formula; theory; EB [eV]; memory window width [V]; common logarithm of the retention lifetime in seconds; log10 of the erase time in seconds
lone Sn in HfO2, 5 nm on 3 nm of SiO2; VASP (PBEsol, Makov-Payne); 0.000; 3.77; 3.01; -4.36